Computed values

formula & space group & system & functional & magnetization M [μB per atom] \\
\hline
BaCrO$_{2}$ & P4/mmm & - & PBE+U & 0.00 \\
V$_{3}$Ru$_{2}$Rh$_{3}$ & Pbam & - & PBE & 0.00 \\
RbK2Fe2O4 & #43 & - & PBE+U & 1.00 \\
PtPdNi$_{2}$ & P4mm & - & r2SCAN & 0.53 \\
MnFePtNi & Pmm2 & (001) plane strained biaxially by -1% & PBE & 0.00 \\
D023 MnPd3 & I4/mmm & spins ferromagnetic & PW91 & 1.17 \\
BiMn2ScO6 & R3 & -1.6% biaxial strain in the (0001) plane & LDA+U & 0.80 \\
DyCeFe$_{2}$Si$_{2}$ & P4mm & (001) plane strained biaxially by +1% & PBEsol & 0.80 \\